Simulation summary

crystal, space group, case, functional, remark, volume [Å³ per atom]
ordered HgSe0.25S0.75, Cmmm, -, SevenNet-0 (machine-learned potential), -, 22.5
Ge2MnNiSr, I-4m2, -0.5% (110) biaxial strain, GAM, doubtful, 19.5
V3W5, Im-3m, -2.4% strain applied along the [111] axis, MACE-MPA-0 (machine-learned potential), -, 15.1
Al4GeRhSc, P4/mmm, -, PET-OMat-S (machine-learned potential), -, 17.2
GaMg2Pd2, Immm, -, PET-OMat-S (machine-learned potential), -, 17.9
Mg3SnSi2O8, C2/m, -, DFT (r2SCAN), -, 12.0
MgPd4O8, R-3m, -, MACE-MPA-0 (machine-learned potential), -, 13.0
Co5Ir2, R-3m, +0.75% (0001) biaxial strain, DFT-PBEsol, -, 11.9